rVV10 gives Sb2BiPTe2Se4 (space group Cm) a ΔHf of -0.15 eV/atom.